compound  case  functional  remark  quadrupole coupling C_Q of ¹⁷O [MHz]  field-gradient asymmetry η
a-InGaZnO₄ (cooling rate 270 K/ps)  O atom (bonded to 1 In, 1 Ga and 2 Zn; 2.97 Å from the defect) at interstitial H (charge -1; as H on metal; nearest metals Ga at 1.7 Å, In at 2.3 Å, Ga at 2.5 Å, Ga at 2.6 Å and Zn at 3.1 Å)  r2SCAN  such values missed their lab check; a learned potential made the glass; usually not the lowest form at this charge  2.32  0.89